DFT results

Al substituting for Ga in Sc5Ga2Te (Fmmm) (1 in 8) was studied in r2SCAN, where its substitution energy equals 0.6 eV.
Within r2SCAN+rVV10, Ru substituting for W in WO3 (Pbcn) (1 in 8) (remark: doubtful: it includes the strain energy of another functional's geometry) is found to have a substitution energy of 6.6 eV.